DFT results

When SnSiS<sub>2</sub>Se<sub>2</sub> (No. 5) (biaxially strained by +3% in the (001) plane) is calculated with GGA-PBEsol, the volume is 27.4 A^3/atom. We ran GGA-PBE on PbZrSrBaO<sub>6</sub> (No. 25) and found that its formation energy from the elements is -2.44 eV per atom. We ran GGA-PBE on Co (Fm-3m) (remark: doubtful) and found that its near-E<sub>F</sub> spin polarization is -72.69 %. When Ca2FeNbO6 (P4/mmm) is calculated with GGA-PBEsol (remark: doubtful: it includes the strain energy of another functional's geometry), the formation energy from the elements is -2.55 eV per atom. When Y<sub>2</sub>ScInN<sub>4</sub> (yttrium scandium indium nitride) (No. 160) is calculated with r²SCAN, the formation energy from the elements is -1.52 eV per atom. When RuCoNiGe<sub>6</sub> (ruthenium cobalt nickel germanide) (No. 12) is calculated with LAK, the density of states within about 0.4 eV of the Fermi energy is 0.406 states/eV per atom. When TaNbO<sub>5</sub> (tantalum niobium oxide) (No. 6) (+1% axial strain in the [100] direction) is calculated with GGA-PBEsol, the theoretical lowest direct bandgap is 2.522 eV. When Cd<sub>2</sub>SeTe (No. 21) (atomic ordering with P-4m2 symmetry) is calculated with PET-OMAD-S (machine-learned potential), the volume is 31.1 A^3/atom.